crystal  space group  system  theory  formation energy [eV/atom]  observed
CaMg3GeN4  Cm  -  HSE06  -0.71  -
AlSnO(BO3)  Pnma  -  r2SCAN+rVV10  -2.59  -
Ca2PdTiO6  R3  -  r²SCAN  -2.49  -
K2Cd7  P-3m1  -  r²SCAN  -0.07  -
Sc2CS  R-3m  -  r2SCAN+rVV10  -1.58  -
Y2RhB6  Pmma  -  r²SCAN  -0.66  -
TaSiAs  P4/nmm  -  r²SCAN  -0.55  -
LiICl6  R-3  -  r²SCAN  -0.63  -
antimony trifluoride  Pnma  -  rev-vdW-DF2  -2.38  SbF3 (Ama2): formation enthalpy = -217.2 kcal/mol (298 K)
NbIrSi  Pnma  -  r²SCAN  -0.93  -
RaSrAs2  P-62m  -  r2SCAN+rVV10  -1.21  -
Rb3AuGe4  Pmmn  -  HSE06  -0.25  -
LiIn2  P-3m1  -  r²SCAN  -0.19  -
LiTi2N3  Immm  no spin  r²SCAN  -1.53  -
BeInAlTe4  I-4  -  r2SCAN+rVV10  -0.48  -
Na2PtCl6  R-3  -  r2SCAN+rVV10  -1.36  Na2PtCl6 (phase not stated): formation enthalpy = -1125.5 kJ/mol (single crystal, 298 K)
Zr5As3P  P6_3/mcm  -  r²SCAN  -1.20  -
LaPd2Si2  I4/mmm  -  r²SCAN  -0.96  -
LaPS4  Pnnm  -  r2SCAN+rVV10  -1.30  -
Cs2Hg2BiSb  Pmm2  -  r2SCAN+rVV10  -0.44  -
Ga3B5P6O24(PO4)2  P-4  -  r²SCAN  -2.40  -
RbLiCu2I4  I222  -  r2SCAN+rVV10  -0.80  -
cesium tin chloride  P6_3/mmc  -  r2SCAN+rVV10  -1.64  -
SrCa2Rh  Pnma  -  r²SCAN  -0.25  -
YNiIr3Zn  P-6m2  -  r²SCAN  -0.44  -
Sn4Po3Te  Pm-3m  -  r²SCAN  -0.16  -
YPt5  F-43m  -  r²SCAN  -0.67  -
LaBiTe  P4/nmm  -  r2SCAN+rVV10  -1.43  -
YCdTlPb  Pmmm  -  r²SCAN  -0.37  -
HgCo2O4  P2_1/m  -  r2SCAN+U  -0.97  -
KNa2VO4  P2_1/m  -  r²SCAN  -2.34  -
Na2ZnS2  Ibam  -  HSE06  -1.10  -